SrMnIrAs2 in F222 | MACE-MPA-0 (machine-learned potential) | ΔEf: -0.61 eV atom⁻¹
C20H20AsF6O4S12 in P-1 | rVV10 (remark: without LO-TO splitting) | maximum zone-center phonon frequency (no LO-TO splitting): 3077 cm^-1
CoNi4 in I4/mmm, on the lattice of RhNi4 | LDA | computed band gap Eg: 0.00 eV
H4MnAs3NS6 in R3, +2.25% biaxial strain in the (0001) plane | HSE06 | CBM effective mass: 0.96 m0